We ran DFT (r2SCAN) on Mg5PdAl [P4/mmm] and found that its average DOS within approximately ±0.4 eV of the Fermi level is 0.330 states/eV per atom.
When the (100) surface of YBiV2O8 [I-4m2] (10.8 Å film) is calculated with HSE12+SOC, the E_vac − E_CBM is 4.1 eV.
When a (100) slab of tetragonal CaMgSi2P4 [I-4] (12.6 Å thick film) is calculated with PET-OMat-S (machine-learned potential), the surface energy σ is 0.7 J/m^2.
When a (010) slab of orthorhombic Hg3STe2 [Imm2] (20.1 Å thick film) is calculated with hybrid DFT (HSE06), the E_vac − E_CBM is 4.8 eV.